DFT results

MgHgS2 (space group I-42d) by r²SCAN -> shear modulus μ 18 GPa, Young modulus 48 GPa
(010)-oriented Ba8Sr7Bi8PdIn8O48 surface (space group P1) by r²SCAN (remark: may be polar) -> surface energy 1.04 J m-2
ZrTaN3 (space group Pnma), vanadium dopant on a Zr site by a hydrogen-like model (on r²SCAN's band mass) (remark: a hydrogen-like estimate) -> defect donor level below the conduction band edge 0.03 eV, depth ΔE of the deepest defect level from the closer of E_c and E_v 0.03 eV
Y2Cu2Pb (space group Cmmm) by r²SCAN -> shear modulus μ 32 GPa, Young modulus 83 GPa
orthorhombic Y2TiO5 by G0W0 with the Bethe-Salpeter equation (from r²SCAN) -> energy of the lowest-lying direct excitonic state at the G₀W₀+BSE level 4.95 eV, theoretical exciton binding energy included in the optical gap 1.03 eV
BiGeTe3 (space group P-31m) by rev-vdW-DF2 -> net spin moment 0.00 μB per atom
HgZn4TeSe4 (space group I-4m2) by r²SCAN+rVV10 -> mass per unit volume 6.08 g/cm^3, energy above the convex hull of competing phases 64 meV/atom, cohesive energy E_c 2.71 eV/atom
(011)-oriented Sc5Ni4Ge6 surface (space group Immm) by r²SCAN (remark: on the ScGe side of (011), C next to Sc, H to Ge and Sc) -> r²SCAN barrier height ΔE‡ for dissociating adsorbed CH4 1.15 eV, activation barrier E_a for dissociative adsorption of CH4(g) calculated with the r2SCAN functional 0.959 eV, r2SCAN final-state (FS) energy of CH4 split into neighbouring adsorbates 0.30 eV, r2SCAN transition-state energy for CH4 dissociation 0.96 eV
Ag2CdSiTeSe3 (space group Cm) by G0W0 from r²SCAN (with r²SCAN's spin-orbit coupling added) -> theoretical minimum direct gap minus fundamental gap from G0W0 with spin-orbit coupling 0.00 eV
(130)-oriented Ti3GeN surface (space group Cmcm) by r²SCAN -> F adsorption energy (r2SCAN) -2.809 eV
Cs2SiP2 (space group Ibam) by DD-RSH-CAM with spin-orbit coupling -> theoretical bandgap energy 2.54 eV
(10-11)-oriented CeIr2B surface (space group P6222) by r²SCAN -> surface energy 1.58 J m-2